## MnPd6Ni (P4/mmm)
r2SCAN meta-GGA results
remark: doubtful: the run may have ended in a false, metastable or unconverged electronic or spin state
c: 7.746 Å

## β-MgMoO4 (C2/m), Ta substituting for Mo (site 2 of 2), 1 in 4
HSE06 hybrid DFT results
substitution energy: 0.1 eV